First-principles data

Crystal; Space group; System; Theory; Result
W2CrSe4Te2; P3m1; at 6 GPa; PBEsol+DMFT; "long-time d-shell moment in the paramagnet (maximum over sites) 0.089 Bohr magnetons; largest equal-time local magnetic moment of any d shell 2.071 Bohr magnetons"
VCrIr6; P4/mmm; -; PBEsol+DMFT; "long-time d-shell moment in the paramagnet (maximum over sites) 1.191 Bohr magnetons; largest equal-time local magnetic moment of any d shell 2.308 Bohr magnetons; QP mass enhancement 1.659"
ordered Hf0.5Zr0.5Co2; F-43m, #216; -; PBEsol+DMFT; "long-time d-shell moment in the paramagnet (maximum over sites) 0.249 Bohr magnetons; largest equal-time local magnetic moment of any d shell 1.478 Bohr magnetons; QP mass enhancement 1.419"
Ti4TaCrSi4; P3m1; -; PBEsol+DMFT; "long-time d-shell moment in the paramagnet (maximum over sites) 1.261 Bohr magnetons; largest equal-time local magnetic moment of any d shell 2.342 Bohr magnetons; QP mass enhancement 1.443"